| Formula | Case | Method | Remark | Thermochemical threshold at 0 K [eV] |
|---|---|---|---|---|
| gas-phase dissociative electron attachment e⁻ + MgH(NEt2) → Mg(NEt2)⁻ + H | - | ωB97M-V//ωB97X-D3(BJ) | not checked against measurements | 2.03 |
| gas-phase dissociative electron attachment e⁻ + As(SMe)3 → As(SMe)2 + SMe⁻ | - | CCSD(T)//ωB97X-D3(BJ) | not checked against measurements | 0.66 |
| electron-impact ionization of the gaseous tetrahydrofuran adduct of Co(CO)(NO) yielding the THF cation, neutral Co(CO)(NO) and 2 electrons | thf: tetrahydrofuran | PBE0-D3(BJ)//ωB97X-D3(BJ) | not checked against measurements | 10.06 |
| the gas-phase dissociative ionization e⁻ + CuCl(py) → CuCl⁺ + pyridine + 2 e⁻ | py: pyridine | CCSD(T)//ωB97X-D3(BJ) | not checked against measurements | 12.30 |
| the gas-phase dissociative electron attachment e⁻ + Co(CO)(NO)(PMe3) → Co(CO)(NO)⁻ + PMe3 | - | ωB97M-V//ωB97X-D3(BJ) | not checked against measurements; spin-contaminated | 0.02 |
| electron-impact fragmentation of ZrF4(CO) gas into the cation ZrF3(CO)⁺ and the atomic anion F⁻ | - | CCSD(T)//ωB97X-D3(BJ) | not checked against measurements | 10.33 |
| the gas-phase dissociative electron attachment e⁻ + LaCl2(NiPr2) → LaCl(NiPr2)⁻ + Cl | - | r2SCAN-D4//ωB97X-D3(BJ) | not checked against measurements | 4.56 |
| gas-phase dissociative ionization e⁻ + SiBr(OMe)3 → SiBr(OMe)2 + OCH3⁺ (rearranged) + 2 e⁻ | - | CCSD(T)//ωB97X-D3(BJ) | not checked against measurements | 12.43 |